Computed values

## orthorhombic CaGe₂O₅ [Cmce]
r²SCAN results
formation energy: -2.19 eV/atom